Calculated properties

Q: What does VASP (PBEsol) give for SnSe co-doped with 10^17.5 cm⁻³ Na and 10^17 cm⁻³ Y and grown at 450 °C with an anion share of 1?
A: The log₁₀ of the valence-band hole concentration in cm⁻³ is 19.97, the EA − EV is 0.00147 eV, the log₁₀(compensating charge density/cm⁻³) is 16.92, the log10 of the solid solubility limit in atoms/cm³ is 19.55 and the thermodynamic supersaturation is -0.0511 eV.

Task: estimate the DFT code (r2SCAN) result for InSe, doped with 10^16.9 cm⁻³ Mg, grown at 550 °C with anion share 1.
Answer: log₁₀ of the valence-band hole concentration in cm⁻³ 16.83, log10 of the solid solubility limit in atoms/cm³ 14.42 and thermodynamic supersaturation 0.412 eV

Q: What does our DFT code (r2SCAN) give for Si:Ga (N_Ga = 10^19.63 cm⁻³, T_growth = 900 °C)?
A: The log₁₀ of the valence-band hole concentration in cm⁻³ is 19.63 and the thermodynamic supersaturation is -0.200 eV.

Task: estimate the DFT code (r2SCAN) result for Al-doped 4H-SiC (10^20.2 cm⁻³) grown at 1970 °C with an anion share of 1.
Answer: log₁₀ of the valence-band hole concentration in cm⁻³ 19.77, log₁₀(compensating charge density/cm⁻³) 15.67, log10 of the solid solubility limit in atoms/cm³ 20.44 and thermodynamic supersaturation -0.251 eV